At the r²SCAN+rVV10 level, Te4S2 [C2/m] shows a volume of 31.7 Å³ per atom.

According to r²SCAN+U, Fe₂SiO₈P [Pmma, No. 51] has a volume of 10.7 Å³ per atom.